{"compound": "near-interface H interstitial in HfSiO₄/Si(001)", "system": "0.1 Å into the Si from interface 2, the lower (001) face of Si against HfSiO4, bonded to 1 O at charge +1, bonded to 1 Si at charge -1", "method": "HSE06", "remark": "one site in one model; its rebonding leaves an atom further out short of a bond; this method missed its lab check", "+1/-1 CTL with respect to the VBM of Si [eV]": 0.78, "depth of the (+1/-1) transition level below the Si conduction band edge [eV]": 0.35, "ε(+1/-1) − E_VBM, a-HfSiO₄ [eV]": 4.11, "EC − Et (+1/-1, a-HfSiO₄) [eV]": 1.78}
{"compound": "V_Si near the HfO₂/Si(001) interface", "system": "0.3 Å into the Si from interface 2, the lower (001) face of Si against HfO2, at a site bonded to 2 O + 2 Si", "method": "HSE06", "remark": "one site in one model; includes a wider rearrangement of the stack; this method missed its lab check", "+2/0 CTL with respect to the VBM of Si [eV]": 0.17, "depth of the (+2/0) transition level below the Si conduction band edge [eV]": 0.95, "ε(+2/0) − E_VBM, a-HfO₂ [eV]": 3.04, "EC − Et (+2/0, a-HfO₂) [eV]": 2.52}
{"compound": "near-interface H interstitial in Al₂O₃/Si(001)", "system": "3.7 Å deep in the Si from interface 1, upper Si(001) surface facing Al₂O₃, bonds to 2 Si at charge +1 vs. 1 Si at charge -1", "method": "TASK", "remark": "one site in one model; its depth differs with its charge; the same calculation in HSE06 missed its lab check", "+1/0 CTL with respect to the VBM of Si [eV]": 0.56}
{"compound": "Si(001)/Si₂N₂O system", "system": "Si dangling bond (backed by three Si, a centre of the Pb family) with N in place of the Si near the interface, in the silicon, 0.9 Å away from interface 1", "method": "HISS", "remark": "one site in one model; the same calculation in HSE06 missed its lab check", "0/-1 CTL with respect to the VBM of Si [eV]": 0.78}
{"compound": "near-interface H interstitial in SiO₂/Si(001)", "system": "Δz = 0.5 Å into Si from interface 1, 2 Si bonded in the +1 state, 1 Si in the -1 state", "method": "HSE06", "remark": "one site in one model; its depth differs with its charge; this method missed its lab check", "+1/0 CTL with respect to the VBM of Si [eV]": 0.79, "depth of the (+1/0) transition level below the Si conduction band edge [eV]": 0.33, "ε(+1/0) − E_VBM, a-SiO₂ [eV]": 4.39, "EC − Et (+1/0, a-SiO₂) [eV]": 3.08, "0/-1 CTL with respect to the VBM of Si [eV]": 0.84, "depth of the (0/-1) transition level below the Si conduction band edge [eV]": 0.28}
{"compound": "regular Si-Si bond with added H and Cl near the interface of Si4O5N2 on Si(001)", "system": "in the silicon, 1.0 Å away from interface 1", "method": "TASK", "remark": "one site in one model; one charge is only metastable; the defect moves or rebonds away from this site; the same calculation in HSE06 missed its lab check", "0/-2 CTL with respect to the VBM of Si [eV]": 1.75}
{"compound": "near-interface H interstitial in Si₃N₄/Si(111)", "system": "Δz = 5.8 Å into Si from interface 1, 2 Si bonded in the +1 state, 1 Si in the -1 state", "method": "HISS", "remark": "one site in one model; the same calculation in HSE06 missed its lab check", "+1/-1 CTL with respect to the VBM of Si [eV]": 1.12}